* (010)-oriented ordered Zr<sub>0.5</sub>Ti<sub>0.5</sub>N surface (C2/m), film thickness 4.7 Å: SevenNet-l3i5 (machine-learned potential) surface formation energy 2.40 J m⁻²